Simulation summary

Al4Ru3Fe (I4/mmm) was studied in r2SCAN, where its energy of formation equals -0.6 eV/atom.

Fr2Pb2Ge2O7 (P-3m1) was studied in r2SCAN, where its field gradient Vzz (Fr) equals 10.9 ×10²¹ V/m², its field gradient's asymmetry (Fr) equals 0.00, its field gradient Vzz (Pb) equals -29.8 ×10²¹ V/m², its field gradient's asymmetry (Pb) equals 0.00, its field gradient Vzz (Ge) equals 8.07 ×10²¹ V/m² and its field gradient's asymmetry (Ge) equals 0.00.

Within r2SCAN, Ca2YAu6 (C2/m) is found to have a theoretical band gap with spin-orbit coupling of 0.00 eV.

TaTe3 (Cmcm) was studied in r2SCAN+rVV10, where its nearest neighbours (Ta–Te) equals 2.79 Å.

Within r2SCAN, PdAg5F8 (I-4) is found to have a volume of 13 Å³/atom.

Within r2SCAN, Y5PSe4 (I4/mmm) is found to have a resistivity times mean free path along worst axis of 32.3 ×10⁻¹⁶ Ω m².

RuTeSe (P21/c) was studied in r2SCAN, where its shear modulus equals 80.7 GPa, its Young's modulus equals 199 GPa, its Poisson ratio equals 0.24, its density equals 8.21 g/cm³, its hydrostatic bulk modulus equals 125 GPa and its universal anisotropy index equals 0.41.

Within r2SCAN, Ga3InPd (P21/m) is found to have an electrons per atom (filled shells, Ga 4s) of 1.1, a band centre from the Fermi level (filled shells, Ga 4s) of -6.15 eV, an electrons per atom (filled shells, Ga 4p) of 2.0 and a band centre from the Fermi level (filled shells, Ga 4p) of -4.05 eV.

Within r2SCAN+U shifted to the HSE06 gap, SnNiF4 (P-1) is found to have a refractive index at 589 nm (at 39° from c) of 1.78, a refractive index at 589 nm (at 20° from a) of 1.81 and a refractive index at 589 nm (at 9° from b) of 1.89.

Within r2SCAN+rVV10, K2(NH3)H2 (Cm) is found to have an energy above hull of 28 meV/atom, a cohesive energy of 2.60 eV/atom and a density of 1.35 g/cm³.

Within r2SCAN, PdMg2Y (Cmcm) is found to have a states at the Fermi level of 0.53 per eV per atom.

La4CoInSn (Cmcm) was studied in r2SCAN, where its volume equals 32 Å³/atom.

La3Li4Ge4 (Immm) was studied in r2SCAN, where its unscreened plasma energy of free electrons equals 2.44 eV, its least unscreened plasma energy over polarisations equals 1.78 eV, its lowest plasmon equals 13.54 eV, its sunlight absorbed by an opaque piece equals 56 %, its daylight through a 10 nm film equals 29 % and its width of hyperbolic range equals 0.00 eV.

Within r2SCAN+rVV10, Fr2Tl3Br5 (C2/m) is found to have a field gradient Vzz (Fr) of -2.94 ×10²¹ V/m² and a field gradient's asymmetry (Fr) of 0.87.

Within r2SCAN, MgBaAsF (P4/nmm) is found to have a quadrupole coupling size (Mg) of 1.75 MHz, a highest NQR line (Mg) of 0.526 MHz, a field gradient Vzz (As) of 0.106 ×10²¹ V/m², a field gradient's asymmetry (As) of 0.00, a quadrupole coupling size (As) of 0.800 MHz and a highest NQR line (As) of 0.400 MHz.

Within r2SCAN+rVV10, TlSbO3 (P6322) is found to have a mean Bader charge (Tl) of 0.77 e, a mean Bader charge (Sb) of 3.03 e and a mean Bader charge (O) of -1.27 e.

Pd2TmSi2 (I4/mmm) was studied in r2SCAN, where its width of hyperbolic range equals 0.00 eV and its mean interband ε2 from 800 to 2500 nm equals 27.

Within r2SCAN, ordered Ta0.5Nb0.5Co (P21/m) is found to have a log moment slope with log volume of 4.36 and a hydrostatic bulk modulus of 203 GPa.

Within r2SCAN, In5Pt (I4/mcm) is found to have a states at the Fermi level of 0.18 per eV per atom.

Within r2SCAN, Ru3V2Ta (P4/mmm) is found to have a theoretical band gap with spin-orbit coupling of 0.00 eV.

Cd2CaBr6 (C2/m) was studied in r2SCAN+rVV10, where its electron mass (along b) equals 0.33 m_e, its electron mass (at 13° from the normal to the ab plane) equals 0.36 m_e and its electron mass (at 13° from a) equals 0.41 m_e.

Y2As (Pnma) was studied in r2SCAN+rVV10, where its mean Bader charge (Y) equals 1.06 e and its mean Bader charge (As) equals -2.12 e.

Within r2SCAN, Pd3IrSc2Si4 (P-4m2) is found to have a shear modulus of 52.4 GPa, a Young's modulus of 142 GPa, a Poisson ratio of 0.36, a density of 7.44 g/cm³, a hydrostatic bulk modulus of 164 GPa and a universal anisotropy index of 0.54.

In5RhMg (P4/mmm) was studied in r2SCAN, where its nearest neighbours (Rh–In) equals 2.75 Å, its nearest neighbours (In–In) equals 3.06 Å and its nearest neighbours (Mg–In) equals 3.20 Å.

Within HSE06, KAg2NbBr8 (P-1) is found to have a theoretical band gap of 0.9 eV.

IrNiCaP2 (I-4m2) was studied in r2SCAN, where its interband ε2 (3 eV) equals 12 and its interband ε2 (5 eV) equals 6.9.

Within r2SCAN, Zn2PtCa (Pnma) is found to have an interband ε2 (0.5 eV) of 71, an interband ε2 (0.75 eV) of 48, an interband ε2 (1 eV) of 30, an interband ε2 (1.25 eV) of 24, an interband ε2 (1.5 eV) of 21 and an interband ε2 (2 eV) of 15.

Ba2AuSi (Cmcm) was studied in r2SCAN, where its resistivity times mean free path along worst axis equals 323 ×10⁻¹⁶ Ω m².

Nb2CrO6 (P42/mnm) was studied in r2SCAN+U, where its net moment equals 0.0 μB/atom.

CuNa2CsS2 (I4/mmm) was studied in r2SCAN+SOC, where its valence spin splitting equals 0.00 meV, its valence spin splitting coefficient α equals 0.00 eV Å, its conduction spin splitting equals 0.00 meV and its conduction spin splitting coefficient α equals 0.00 eV Å.

Within r2SCAN, GaZn2CuSe4 (R3m) is found to have a plasma frequency of 1.64 eV, a rms Fermi velocity of 3.11 ×10⁵ m/s, a resistivity times mean free path of 62.2 ×10⁻¹⁶ Ω m², a lowest plasma frequency of 0.90 eV, a highest plasma frequency of 1.90 eV and a resistivity times mean free path along best axis of 47.9 ×10⁻¹⁶ Ω m².

Within r2SCAN, Dy2InGe2 (P4/mbm) is found to have a resistivity times mean free path along worst axis of 21.8 ×10⁻¹⁶ Ω m².